Calculated properties

| Formula | Symmetry | System | Functional | Remark | Result |
|---|---|---|---|---|---|
| carbon | Fd3̄m | complex formed by interstitial C and interstitial C (Cᵢ–Cᵢ), charge +1, spin 1/2, about C2h symmetry, nucleus: C with 4 C at 1.48 to 1.55 Å, 2.43 Å from the atom with the most spin, mean of 4 alike | HSE06 | - | ¹³C hyperfine A-tensor eigenvalue closest to zero 5.13 MHz; ¹³C hyperfine tensor eigenvalue with the second-largest absolute value 5.34 MHz; largest-magnitude principal component of the carbon-13 HFC tensor 9.87 MHz; core-polarization contribution to the ¹³C isotropic hyperfine coupling constant -1.06 MHz |
| gaseous CH2FCF3 | - | name: 1,1,1,2-tetrafluoroethane | binary-encounter-Bethe (BEB) theory on Hartree-Fock orbitals with an ωB97M-V threshold | not checked against measurements; its ionization threshold is unsure | total electron ionization cross section at 200 eV 6.70 Å²; total electron ionization cross section at 500 eV 4.49 Å²; total electron ionization cross section at 1000 eV 2.87 Å² |
| polar orthorhombic (Pca21) ZrO2 with Ca on 3.12% of the cation sites and compensating vacancies on 1.56% of the O sites | - | (111) film at 0% biaxial strain, one quasi-random Zr31CaO63 cell, uniform polarization reversal with the polar and spacer layers swapping roles | r²SCAN+rVV10 | this method missed its lab check; real films switch at far lower fields | forward intrinsic coercive field (maximum-slope estimate from the switching path) 8.3 MV/cm; E_c (intrinsic, max. path slope, backward) 7.4 MV/cm |
| β-Si3N4(0001) with 6.0 OH and 6.0 NH per nm², carrying the product of O-H* + Ru(EtCp)2 → O-Ru(EtCp)* + EtCpH | - | reaction Ru(EtCp)* + H2 → RuH(EtCp)* + H* (with that H on an atom that held the fragment), 1.50 nm² cell | r²SCAN+rVV10 | the slab has a lower form | QTAIM charge of the reacting O atom at the transition state -1.45 e; QTAIM charge of the reacting Ru atom at the transition state 0.65 e |
| zinc-blende indium(III) phosphide | - | complex formed by an In vacancy defect and a Ge atom occupying an In lattice site (VIn–GeIn), in the most stable geometry along its diffusion pathway | DD-r²SCAN | the same calculation in r2SCAN missed its lab check | algebraically smallest eigenvalue of P_ij, the elastic dipole tensor, in the -2 charge state with E_F at the valence-band edge (positive if the crystal expands) -15.1 eV; intermediate principal value of the elastic dipole tensor (positive = expansive) for charge state -2, Fermi level at the VBM -14.5 eV; maximum eigenvalue of the elastic dipole tensor P_ij for q = -2 and E_F = E_VBM (positive = expansive) -12.5 eV |
| reaction WO(Cp)* → WO* + (Cp)* on W(110) | - | - | rev-vdW-DF2 | this method puts whole depositions too far uphill | energy change of the surface reaction, each species adsorbed on its own 0.37 eV |
| chain-C6 adsorbed on Al-terminated θ-CuAl2(001) | - | chain-C6: a chain of bare carbon atoms | optB88-vdW//rev-vdW-DF2 | the same calculation in rev-vdW-DF2 missed its lab check | ΔE_form (ref. CH₄(g) and H₂(g)) 10.36 eV |
| tetragonal germanium oxide | - | complex formed by an O vacancy defect and a N atom occupying an O lattice site (VO–NO), q = +2, S = 1/2, approximately C_2v symmetry | DD-PBE0 on HSE06 geometries | - | total spin population on the Ge atoms -0.03 electrons; total spin population on the N atoms 0.90 electrons; total spin population on the O atoms 0.13 electrons |
| aqueous cleavage of the Sn-O bond of Sn(OH)3-OSi(OH)3 (a cluster model of a silicate of Sn) by water | - | extra explicit H2O: 3, medium: pure water, reaction: hydrolysis | ωB97M-V/SMD//B3LYP-D4 | this method missed its lab check; no saddle was found, so a constrained structure stands in for it; includes the metal's uptake of water; the metal may hold too few waters; forms with a further bridge, which can be much lower, were left out | relative electronic energy of the Sn–O cleavage transition state (separated reactants as zero) -69.5 kJ mol⁻¹ |
| gaseous RuH2Cl | - | name: chlorodihydridoruthenium | ωB97M-V without VV10//ωB97X-D3(BJ) | not checked against measurements; a species has a lower, rearranged form | mean static electronic polarizability volume α′ 8.03 Å3 |
| subsurface interstitial P under the Si-terminated tetragonal MoSi2(112) surface | - | 1.2 P atoms/nm², most stable site up to 2.15 Å deep | RPBE on rescaled rev-vdW-DF2 geometries | the same calculation in rev-vdW-DF2 missed its lab check on pure metals; a host atom moved far off its site; metastable, as a structure with a displaced host atom lies over 1 eV lower | energy change on absorbing one phosphorus atom from PH₃ gas, leaving 3/2 H₂ in the gas phase (negative if energy is released) 3.67 eV; relative energy vs. surface P 4.37 eV |
| gamma-InSe | R3m | P on Se's site, on the 3a site with 3 In neighbours at a mean 2.65 Å | r²SCAN+rVV10 with HSE06 band edges | may be too deep; only probably shallow; this method missed its lab check | (0/1-) acceptor level above the valence band 0.06 eV; (0/1-) acceptor level below the conduction band 1.10 eV |
| Σ3 (111)[11̄0] symmetric tilt CSL boundary in CsCl-type NiAl with Al substituted by W | - | solute coverage of one atom per 0.57 nm² | r²SCAN | not checked against measurements | Rice-Wang ΔW_sep per solute, no solute migration to a better surface site after cleavage (< 0 embrittling) 1.67 eV; change in work of separation per unit area (solute left in its as-cleaved position) 0.47 J/m2; free surface segregation energy E_seg (bulk NiAl substitutional reference, solute not moved from its as-cleaved site, exothermic negative) 0.96 eV |
| CHCCC on Mo(321) | - | - | r²SCAN+rVV10//rev-vdW-DF2 | the same calculation in rev-vdW-DF2 missed its lab check | ΔE_form (ref. CH₄(g) and H₂(g)) 4.04 eV |
| (101)-oriented α-cristobalite SiO₂ with a single-silanol surface concentration of 4.9 × 10¹⁴ cm⁻² | - | C atom (in C6H15HfN2; bonded to 3 H and C; 2.5 Å above the adsorbate-free surface's top heavy atom) of the adsorbed product of the step O-Hf(NEtMe)3* → O-Hf(NEtMe)(NMeCHMe)* + HNEtMe (earlier: Hf(NEtMe)4 binds at O-H and loses NEtMe as HNEtMe), at a coverage of 0.61/nm² | PBEsol ΔSCF on r²SCAN+rVV10 geometries | not checked against measurements; the product may have lower forms | C 1s binding energy shift relative to C bonded to 3 H and one C in gas-phase Hf(NEtMe)4 -0.77 eV |
| thermal ALD of RhSi on Si-terminated MnP-type RhSi(011) (axes b < a < c) from Rh(C2H4)2Cp, then SiCl4, then H2 | - | doses: 10 Pa for 2 s then 100 Pa for 10 s then 100 Pa for 10 s, with 5 s purges | a mean-field microkinetic model on r²SCAN+rVV10//rev-vdW-DF2 (worse than guessing on published processes) | this model missed its lab check; the model has no sink for the precursor's carbon, so any that stays limits growth; no growth of RhSi, with solid C favoured; that may be false, as this functional puts deposition too far uphill | net Rh deposition per ALD cycle at 100 °C 0.00 atoms/nm²; net Si deposition per ALD cycle at 100 °C 0.00 atoms/nm² |
| K₂Mg₅Sn₃ | I4/mmm | r2SCAN lattice parameters and atomic positions | LAK + Boltzmann transport with a constant relaxation time | the same calculation in r2SCAN missed its lab check on Hall coefficients for a constant mean free path; a component's sign depends on the scattering that is assumed; so anisotropic that a polycrystal's value can lie far from the mean | 295 K ordinary Hall coeff. (low field, B along a, − for electrons, + for holes) -7.51 ×10⁻¹⁰ m³/C; ordinary weak-field Hall coefficient at 295 K with the field along the c axis (negative for electron-like carriers) 30.7 ×10⁻¹⁰ m³/C; directional mean of the ordinary Hall coefficient for ω_cτ ≪ 1 at 295 K (R_H < 0 for electrons) 5.24 ×10⁻¹⁰ m³/C |
| gaseous GeCl2(py) | - | name: dichloro(pyridine)germanium | ωB97M-V without VV10//ωB97X-D3(BJ) | not checked against measurements | mean static electronic polarizability volume α′ 19.0 Å3 |
| a-Si₂N₂O surface with 1.7 NH₂ nm⁻², 3.4 OH nm⁻² and 3.4 NH nm⁻² | - | reaction N-H* + Hf(NMe2)4 → N-Hf(NMe2)3* + HNMe2 (Hf(NMe2)4 = tetrakis(dimethylamido)hafnium), 1.18 nm² supercell, gas pressure 10 Pa | transition-state theory on optB88-vdW//r²SCAN+rVV10 | r2SCAN+rVV10 missed its lab check on sticking probabilities; crowded by its periodic images; its edge-sharing tetrahedra may be unusually reactive; one patch of a glass that a learned potential made; the adsorbed molecule has a nearly broken bond; the saddle may be that of another motion; the slab has a lower form; with estimated vibrations | log10 of the net rate per site in s⁻¹ at 150 °C, for this reaction in the absence of competing ones 2.6; log10 of the net rate per site in s⁻¹ at 250 °C, for this reaction in the absence of competing ones 0.3; log10 of the net rate per site in s⁻¹ at 350 °C, for this reaction in the absence of competing ones -1.2; log10 of the net rate per site in s⁻¹ at 450 °C, for this reaction in the absence of competing ones -2.3 |
| 4H-silicon carbide | P6₃mc | Mg atom occupying a Si lattice site (MgSi), 4H polytype, charge +1, spin 3/2, on the quasi-cubic site of Si, about C3v symmetry, nucleus: C with 4 Si at 1.88 to 1.90 Å, 2.91 Å from the atom with the most spin, mean of 6 alike | r²SCAN on HSE06 geometries | in a test radical the isotropic part was over 25% off the all-electron value | isotropic HFCC for ¹³C 4.92 MHz; dipolar ¹³C hyperfine coupling constant T (A∥ = a_iso + 2T) 2.40 MHz |
| gas-phase reaction HfEt4 + NH3 → HfEt3(NH2) + C2H6 | - | - | ωB97M-V//PBE0-D3(BJ) | not checked against measurements; the barrier from the reactants' complex may be much higher | ΔH‡ (298 K), one step, relative to separated reactants 23.2 kJ mol⁻¹; one-step Gibbs activation energy at 298 K and 1 bar with respect to the free reactants 74 kJ mol⁻¹; one-step Gibbs activation energy at 500 K and 1 bar with respect to the free reactants 108 kJ mol⁻¹; one-step Gibbs activation energy at 700 K and 1 bar with respect to the free reactants 140 kJ mol⁻¹ |
| the reaction 4 Zn(C2H5)2(g) + RuCl4(g) → Ru(s) + 4 Zn(C2H5)Cl(g) + 4 C2H4(g) + 2 H2(g) | - | - | RPBE//rev-vdW-DF2 | this method missed its lab check, putting depositions too far uphill | electronic reaction energy ΔE_r -2.53 eV; Gibbs reaction energy at 200 °C, all gases at 1 bar each -6.27 eV; Gibbs reaction energy at 300 °C, all gases at 1 bar each -6.93 eV; Gibbs reaction energy at 400 °C, all gases at 1 bar each -7.58 eV |
| amorphous In-Ga-O with In:Ga = 1:1 | - | Ga atom (bonded to 4 O at 1.80 to 1.93 Å), pristine structure from quench run 2 | r²SCAN with semicore states | such values missed their lab check; a learned potential made the glass; the sign means little, as η is near 1 | C_Q(⁷¹Ga) -23.9 MHz |
| carbon-doped oxide (SiCOH) with two CH3 for every three Si (amorphous Si₂₇C₁₈O₄₅H₅₄ model) | - | reaction Si-CH3 + CH3OH → Si-OCH3 + CH4 of one molecule with one Si-CH3 bond, for one representative 1.85 Å Si–C bond, attacked Si coordinated by 3 O and 1 C, leaving C by 3 H and 1 Si, at 111°, 111° and 111° to the breaking bond | r²SCAN on r²SCAN+rVV10 geometries | the same calculation in r2SCAN+rVV10 missed its lab check on reaction energies; the glass is a bond-switching model | net reaction energy (zero at infinitely separated molecule and glass, byproduct evolved as free gas, exothermic negative) -1.21 eV |